Computed values

formula; case; functional; remark; result
SiO2-covered Si(110); "Si atom (bonded to 4 Si at 2.35 to 2.44 Å; 1.4 Å from the defect's centre; 0.8 Å into the Si from the interface) at an O vacancy (charge 0; 0.2 Å into the amorphous SiO2 from the interface) in a stack"; r²SCAN ΔSCF on HSE06 geometries; "atoms' shifts narrowly missed their lab check; one small model of the interface; the frozen core made Si's shifts 12% too large in test molecules"; EB(Si 2p, with defect) − EB(Si 2p, same atom without defect) -0.77 eV
diamond cubic silicon; C_i-In_Si, charge -1, atom: Si with 1 C at 1.78 Å, 3 Si at 2.32 to 2.46 Å and 1 In at 2.71 Å, 1.8 Å from the defect; r²SCAN ΔSCF; "such values missed their lab check; one k-point can split like atoms by about 0.3 eV; the frozen core may make Si's shifts 10 to 20% too large"; "Si 2p core-electron binding energy shift (ΔCEBE) relative to the pristine lattice -0.23 eV; initial-state contribution to the Si 2p core-level shift relative to the perfect crystal -0.25 eV; core-hole screening component of the silicon 2p XPS chemical shift vs. the defect-free crystal 0.02 eV"
SiO2 on 4H-SiC(0001) and (000-1) (model 3); "Si atom (bonded to 1 F at 1.60 Å and 3 C at 1.87 to 1.89 Å; bonded to the added F; 0.7 Å into the 4H-SiC from the interface at the Si face (0001) of 4H-SiC) at a Si dangling bond (backed by three C) with added F (charge 0; 0.1 Å into the amorphous SiO2 from the interface at the Si face (0001) of 4H-SiC) in a stack"; HSE06 ΔSCF; "atoms' shifts narrowly missed their lab check; one small model of the interface; the frozen core made Si's shifts 12% too large in test molecules"; EB(Si 2p, with defect) − EB(Si 2p, same atom without defect) 0.88 eV